Computed values

## baddeleyite-type HfO2, N_O–Sn_Hf center, S = 1/2 center of charge +2 and roughly C1 symmetry, on the O site coordinated by 3 Hf at 2.08 Å on average
PBEsol on HSE06 geometries results
summed spin population Σρ(Hf): 0.02 electrons
summed spin population Σρ(N): 0.70 electrons
summed spin population Σρ(O): 0.28 electrons
summed spin population Σρ(Sn): 0.00 electrons